GaRh4TiMg2 (P4/mmm) was studied in r2SCAN, where its interband ε2 averaged over 800–2500 nm equals 29.
Within r2SCAN, Nb5Ge2Sb (I4/mcm) is found to have an interband ε2 averaged over 800–2500 nm of 37.
Within r2SCAN, RaNbO3 (Pm-3m) is found to have an interband ε2 averaged over 800–2500 nm of 0.24.
RuMoV3 (C2/m) was studied in r2SCAN, where its interband ε2 averaged over 800–2500 nm equals 48.